According to TPSS, NbPt2 (space group I4/mmm) has a density of states within about 0.2 eV of the Fermi energy of 0.489 states/eV per atom and a Fermi-surface average of vF of 4.573 10⁵ m/s.

According to r²SCAN, Au₅Al (space group P4/mmm, #123) (with the lattice vectors of Pt₅Al) has a phonon-limited basal-plane resistivity at 300 K of 4.141 uOhm cm, a phonon-limited electrical resistivity ρc at 300 K of 5.272 uOhm cm, a λ of 0.220 and a 300 K electron mean free path of 25.24 nm.

At the HSE06 level, CaHfSi₂O₇ (space group C2, #5) shows a computed Eg of 6.95 eV.

According to r²SCAN, CdHgSSe (space group Pmm2, #25) has a ρ of 6.424 g/cm3, an average distance from each atom to its closest neighbor of 2.585 Å, a unit-cell parameter a of 4.268 Å, a lattice parameter b of 4.272 Å, a cell parameter along the c axis of 6.011 Å and a mean bond length between the Hg site and its 4 nearest neighbours of 2.623 Å.

At the HSE06 level, Pb₂Cd₂SSe₃ (space group Pm, #6) shows a unit-cell parameter a of 7.194 Å, a lattice parameter b of 4.157 Å, a cell parameter along the c axis of 7.198 Å, a ρ of 7.426 g/cm3, an average distance from each atom to its closest neighbor of 2.855 Å and a β angle of the conventional unit cell of 109.4 deg.

At the PET-OMat-S (machine-learned potential) level, SnGe₂C (space group R3m, #160) (remark: without LO-TO splitting) shows a top zone-centre optical mode of 570 cm-1.

According to r²SCAN, NiSiO3 (space group R-3) (-1.5% uniaxial strain along [0001]) has a lowest zone-center optical phonon frequency (negative if imaginary) of 212.7 cm-1.

At the GW (G0W0@PBEsol) level, CsPtO6I (space group P312) shows a computed Eg of 3.91 eV.